First-principles data

Calculations on the reaction O(surface) + 1/2 S2(g) → S(surface) + 1/2 O2(g) on initially bare rutile GeO2(110), after replacing 8.4 O per nm² by S (1.07 nm² cell) with HSE06//r2SCAN+rVV10 (remark: not checked against measurements; a rebuilt layer, which a real surface needn't reach; sensitive to the slab's thickness) yield a mean reaction energy (from zero up to this coverage) of 1.79 eV.

Calculations on F out-diffusion at Sc-terminated ScSi(010) (axes c < a < b, the most weakly bound atom of an adsorbed layer of 5.2 F atoms/nm² (3 per cell), with the others left on the surface, from its most stable site up to 2.15 Å deep to that on the surface) with r2SCAN+rVV10 + harmonic transition-state theory on rescaled rev-vdW-DF2 geometries and vibrations (remark: not checked against measurements; a lower route may have been missed; the saddle leads to a state with another adatom moved) yield a log10 of the rate constant in s⁻¹ (200 °C) of 10.0, a log10 of the rate constant in s⁻¹ (300 °C) of 10.5 and a log10 of the rate constant in s⁻¹ (400 °C) of 10.8.

Calculations on a Zr atom (bonded to 5 O at 2.01 to 2.33 Å and 1 Hf at 3.63 Å; 1.9 Å from the defect's centre; 3.7 Å into the amorphous Hf0.5Zr0.5O2 from the interface) at an O vacancy (charge 0; 2.7 Å into the amorphous Hf0.5Zr0.5O2 from the interface) in a stack of amorphous Hf₀.₅Zr₀.₅O₂ film on amorphous SiO₂ with HSE06 hybrid DFT (remark: one small model of the interface) yield an intrinsic-atomic-orbital (IAO) charge of Zr (ground state) of 1.32 e.

Calculations on a free-standing (010) film of 6 cation layers cut from polar orthorhombic (Pca21) ZrO2 (polar axis c, with 2 × (O replaced by 2 F) on each face per 27 Å² cell) with HSE06 on r2SCAN+rVV10 geometries (remark: not checked against measurements; the bare film is only metastable; it may have no barrier to the lower form; only metastable) yield an energy change from the bare film (per O replaced by 2 F, taking up HF and giving off H2O, negative if favorable) of -2.297 eV and a change in ionisation energy from the bare film (from the bulk band edge, mean of both faces) of 1.28 eV.

With DD-RSH-CAM, we obtain for aluminum-site vanadium in ordered In₀.₂₅Al₀.₇₅As [No. 215] (an ordered alloy) (remark: less sure for a partly filled d or f shell; this method missed its lab check) a transition level above valence band (0/-1) of 1.29 eV and a transition level below conduction band (0/-1) of 0.97 eV.

Calculations on a pair made of a sulfur substitutional and a tellurium substitutional (S_Si–Te_Si) in Si (charge +1, nearly C3v symmetry, atom: the defect's S, with 3 Si as neighbours) with r2SCAN meta-GGA (remark: a nearby empty level may soften the modes too much) yield a single-atom (Einstein) wavenumber (stiffest axis, with all other atoms held) of 293 cm-1, a single-atom (Einstein) wavenumber (middle axis, with all other atoms held) of 256 cm-1, a single-atom (Einstein) wavenumber (softest axis, with all other atoms held) of 174 cm-1 and a single-atom (Einstein) wavenumber (stiffest axis, with all other atoms held, 64-site cell, one k-point) of 296 cm-1.

With r2SCAN + harmonic transition-state theory, we obtain for oxygen diffusing interstitially in TiTaN₂ [No. 141] (on the way O takes a site of N and pushes that atom out, in the fastest direction, along [001], under 1 bar of O2, as if the solution stayed dilute and no compound formed) (remark: not checked against measurements; the real crystal is probably full of vacancies, unlike this ideal one; one saddle of the network is mostly a move of host atoms, with an assumed prefactor) a log10 of the permeability in atoms/(m s) (100 °C) of -6.9, a log10 of the permeability in atoms/(m s) (400 °C) of 3.9 and a log10 of the permeability in atoms/(m s) (800 °C) of 9.0.

Calculations on interstitial Ag near the interface of amorphous HfO2 on amorphous InGaZn4O7 (3.7 Å into the amorphous InGaZn4O7 from interface 2, bonded to 4 O at charge +5, bonded to 3 O + 3 Zn at charge +1) with HSE06 hybrid DFT (remark: one site in one model; the defect moves or rebonds away from this site; its depth differs with its charge; this method missed its lab check) yield an isotropic Ag-107 hyperfine coupling of the atom with the most spin (charge state +2) of 17.5 MHz.

Calculations on the band of the scissor of SiH2 bonded to two O (one mode per cell) at the reacting site after the step O-H* + O-SiH2(NEt2)* → (O)2SiH2* + HNEt2 (earlier: SiH2(NEt2)2 binds at O-H and loses NEt2 as HNEt2) on amorphous InGaZnO4 with 6.9 OH per nm² (1.2 nm² cell) with GGA-PBEsol (remark: such values missed their lab check in r2SCAN+rVV10; one small patch, and a learned potential made the glass; the product may have lower forms) yield a harmonic wavenumber of 946 cm-1.

With GGA-PBEsol, we obtain for the band of the Si-O stretch of O bonded to Hf and Si (mixed with the Hf-O stretch of O bonded to Hf and Si; one mode per cell) at the reacting site before the step O-HfCl3* + O → O-HfOCl2* + Cl (earlier: HfCl4 binds at O-H and loses Cl as HCl) on hydroxylated α-cristobalite SiO₂(101) (single silanols, 4.9 OH/nm²) (1.6 nm² cell) (remark: not checked against measurements; rough, from few k-points) an infrared intensity (per cell, summed over both in-plane directions) of 260 km/mol.

Calculations on the band of the antisymmetric deformation of CH3 bonded to three Mo (mixed with the umbrella of CH3 bonded to three Mo; the lower in wavenumber of 2 such; one mode per cell) at the reacting site after the step NMe2* → NMe* + CH3* (earlier: NMe2 is adsorbed alone) on clean (110) surface of molybdenum (1.1 nm² cell) with r2SCAN+rVV10 (remark: not checked against measurements; the product may have lower forms) yield an infrared intensity (per cell, field normal to the surface) of 3.3 km/mol.

With r2SCAN meta-GGA, we obtain for a Ga atom (bonded to 4 O; 3.72 Å from the defect) at an O vacancy holding two H (charge 0; as two H on metals; the missing O was bonded to 2 In and 1 Ga; nearest metals Ga at 1.7 Å, In at 2.2 Å, In at 2.2 Å, In at 3.6 Å and Ga at 3.7 Å) in amorphous In-Ga oxide (In:Ga = 1:1) (remark: such values missed their lab check; a learned potential made the glass; the sign means little, as η is near 1) a quadrupole coupling C_Q of ⁷¹Ga of 19.2 MHz and a field-gradient asymmetry η of 0.99.

Calculations on aluminum-site rhenium (Re_Al) in ordered Ga₀.₂₅Al₀.₇₅P [No. 215] (an ordered alloy) with r2SCAN meta-GGA (remark: the spin is unsure) yield a unpaired electrons (charge +2) of 2, a unpaired electrons (charge +1) of 1, a unpaired electrons (charge 0) of 0.0, a unpaired electrons (charge -1) of 1, a local moment on the Re atom (charge +2, in its PAW sphere) of 1.35 μB and a local moment on the Re atom (charge +1, in its PAW sphere) of 0.72 μB.

Calculations on the removal of one surface atom as H2O(g) on a-HfO₂ surface prepared with 6.7 OH per nm² and then dosed to an uptake of 6.7 HCl per nm² (1.20 nm² cell) with RPBE//r2SCAN+rVV10 (remark: not checked against measurements; a rebuilt layer, which a real surface needn't reach; an upper bound; one patch of a glass that a learned potential made) yield a removal energy (at the easiest site found, with any ligands taken from the surface) of 0.45 eV.

Calculations on a gain peak (mostly the rock of CH3 bonded to N) in the infrared difference spectrum (after less before, reacting groups only, field normal to the surface, 20 cm-1 line width) of the step O-H* + Hf(NMe2)4 → O-Hf(NMe2)3* + HNMe2 on hydroxylated MgO(111), with 13.1 bridging OH per nm² (0.9 nm² cell) with r2SCAN+rVV10 (remark: not checked against measurements; the product may have lower forms) yield an infrared intensity gained (per cell, as that of one line of the same height) of 12 km/mol.

Calculations on one Zr atom on free-standing monolayer 1T-HfS2 with one S vacancy in the upper face with HSE06+rVV10 on r2SCAN+rVV10 geometries (remark: the same calculation in r2SCAN+rVV10 missed its lab check; a site away from the opening is lower) yield a binding energy (at its deepest site, against the free atom, positive if bound) of 5.78 eV and an energy relative to an adatom on the pristine sheet (at its deepest site) of -0.77 eV.